Computed values

Task: estimate the DFT (r2SCAN) result for Al with Ti in solid solution (550 K).
Answer: volume change per solute atom 0.867 Å^3

Q: What does DFT (r2SCAN) give for Y in Al at 750 K?
A: The volume change per solute atom is 18.1 Å^3.